Simulation summary

| Formula | Case | Method | Remark | Result |
|---|---|---|---|---|
| amorphous SiO$_{2}$ with 4.1 OH/nm² | (cyclopentadienyl)tris(dimethylamido)hafnium adsorbed on a full inhibitor layer of 1,2,4-triazole (bound by triazole + OH* → C2H2N3* + H2O; 3.4 per nm²), 1.45 nm² surface unit cell, gas-phase pressure of 10 Pa | transition-state theory on r²SCAN+rVV10 | not checked against measurements; one patch of a glass that a learned potential made; the slab has a lower form; with estimated vibrations | log10(equilibrium coverage) of the molecularly adsorbed species at 250 °C, as a fraction of sites and with reactions neglected -7.4 |
| a-Si$_{3}$N$_{4}$ with an areal density of 4.3 per nm² for NH$_{2}$ and 4.3 per nm² for NH | H2 adsorbed on a full inhibitor layer of butanoic acid (bound by nPrCOOH + NH2* → C4H7O2* + NH3; 4.3 per nm²), 1.16 nm² surface unit cell, gas-phase pressure of 10 Pa | transition-state theory on rev-vdW-DF2//r²SCAN+rVV10 | r2SCAN+rVV10 missed its lab check on layers' densities and losses; one patch of a glass that a learned potential made; the slab has a lower form | log10(equilibrium coverage) of the molecularly adsorbed species at 250 °C, as a fraction of sites and with reactions neglected -7.4 |
| amorphous Al$_{2}$O$_{3}$ with 7.2 OH/nm² | Mo(CO)6 adsorbed on a full inhibitor layer of methanesulfonic acid (bound by MeSO3H + OH* → CH3SO3* + H2O; 3.6 per nm²), less one molecule per cell,, 1.11 nm² surface unit cell, gas-phase pressure of 10 Pa | transition-state theory on optB88-vdW//r²SCAN+rVV10 | not checked against measurements; one patch of a glass that a learned potential made; the slab has a lower form; with estimated vibrations | log10(equilibrium coverage) of the molecularly adsorbed species at 250 °C, as a fraction of sites and with reactions neglected -5.3 |
| bare TiN(100) slab | MoO2Cl2 adsorbed on a full inhibitor layer of benzotriazole (bound by benzotriazole → C6H4N3* + ½ H2; 5.0 per nm²), less one molecule per cell,, 1.78 nm² surface unit cell, gas-phase pressure of 10 Pa | transition-state theory on rev-vdW-DF2//r²SCAN+rVV10 | not checked against measurements; it binds more strongly between the inhibitors; its electronic state is in doubt; with estimated vibrations | log10(equilibrium coverage) of the molecularly adsorbed species at 400 °C, as a fraction of sites and with reactions neglected -10.6 |
| clean (110) facet of W | WOCl4 adsorbed on a full inhibitor layer of butanethiol (bound by BuSH → C4H9* + S* + ½ H2; 2.7 per nm²), less one molecule per cell,, 1.48 nm² surface unit cell, gas-phase pressure of 10 Pa | transition-state theory on r²SCAN+rVV10 | not checked against measurements; with estimated vibrations | log10(equilibrium coverage) of the molecularly adsorbed species at 400 °C, as a fraction of sites and with reactions neglected 0.0 |
| bare Ru(0001) | methoxo(methyl)bis(methylcyclopentadienyl)hafnium adsorbed on a full inhibitor layer of bis(dimethylamino)dimethylsilane (bound by SiMe2(NMe2)2 → SiC6H17N2* + ½ H2; 1.9 per nm²), less one molecule per cell,, 1.57 nm² cell, gas at 10 Pa | transition-state theory on rev-vdW-DF2//r²SCAN+rVV10 | not checked against measurements; with estimated vibrations | log10(equilibrium coverage) of the molecularly adsorbed species at 250 °C, as a fraction of sites and with reactions neglected -5.0 |
| bare Cu(111) | tetrakis(ethylmethylamido)hafnium adsorbed on a full inhibitor layer of 3-hexyne (bound by hexyne → C6H9* + ½ H2; 2.7 per nm²), less one molecule per cell,, 1.48 nm² cell, gas at 10 Pa | transition-state theory on r²SCAN+rVV10 | not checked against measurements; with estimated vibrations | log10(equilibrium coverage) of the molecularly adsorbed species at 250 °C, as a fraction of sites and with reactions neglected -7.1 |